| Compound | Space group | System | Method | Remark | Result |
|---|---|---|---|---|---|
| TaNbO4 | Pmmm | -1.2% uniaxial strain along [010] | SevenNet-0 (machine-learned potential) | - | total energy per atom referenced to zero strain 2.090 meV atom⁻¹; uniaxial stress (tension positive) -4.509 GPa |
| Al₂MnO₄ spinel | Fd3̄m | - | optB86b-vdW+U | - | calculated energy band gap 3.5 eV |
| TaTiLaO₆ | Pna2₁ | -0.75% (001) biaxial strain | DFT (PBE) | - | mean atomic volume 13 A^3/atom |
| LuGaAl2O6 | R3 | - | SevenNet-l3i5 (machine-learned potential) | without LO-TO splitting | highest optical phonon frequency at Γ 680 cm^-1 |
| InAlSb2 | Pmn21 | +1.5% biaxial strain in the (100) plane, other dimensions held | DFT (PBEsol) | without LO-TO splitting | highest optical phonon frequency at Γ 291 cm^-1 |
| CrMoN2 | P3m1 | -1.5% biaxial strain in the (0001) plane | DFT (PBEsol) | - | DOS within ~0.2 eV of EF 0.520 states/eV per atom; total energy per atom referenced to zero strain 9.946 meV atom⁻¹; mean in-plane stress σ∥ (positive = tensile) -11.99 GPa |
| KIn2CSb | P4mm | - | DFT (r2SCAN) | doubtful | DOS within ~0.2 eV of EF 0.269 states/eV per atom |
| VHfO₄ | P4̄m2 | at 20 GPa | DFT (PBE) | - | a 3.402 Å; c-axis lattice parameter 4.908 Å; theoretical density 8.576 g/cm^3; average distance from the V site to its 4 nearest neighbors 1.942 Å |